crystal & space group & case & functional & remark & result \\
\hline
CaSr$_{2}$O$_{3}$ & P$\bar{3}$m1, No. 164 & - & WC+SOC & - & hole conductivity effective mass (directional harmonic mean) 0.878 mₑ \\
Rh$_{4}$SiAs & R$\bar{3}$m, No. 166 & - & r²SCAN+rVV10 & doubtful: it includes the strain energy of another functional's geometry & ΔE$_{f}$ -0.62 eV per atom \\
NiPd$_{2}$CoFe$_{4}$ & R3m, No. 160 & - & EAM (force field) & - & bulk modulus 170 GPa \\
Rb$_{12}$IClBr$_{10}$ & C2/m, No. 12 & at 4.5 GPa & r2SCAN & doubtful & hole conductivity effective mass (directional harmonic mean) 1.087 mₑ \\
CuNi & I4$_{1}$/amd, No. 141 & +0.75% biaxial strain in the (001) plane & PBE & - & mean atomic volume 11.3 A^3/atom \\
Al$_{3}$Ni$_{2}$Pt & Fmm2, No. 42 & +2.4% uniaxial strain along [100] & PBEsol & - & density of states within about 0.2 eV of the Fermi energy 0.391 states/eV per atom; elastic strain energy 4.703 meV/atom; tension-positive uniaxial stress 4.646 GPa \\
ScInGaN3 & P3m1 & - & PBEsol & - & calculated minimum vertical band gap 1.748 eV \\
Al$_{6}$NbTi & Cmmm, No. 65 & - & LDA (VWN) & - & calculated energy band gap 0.00 eV \\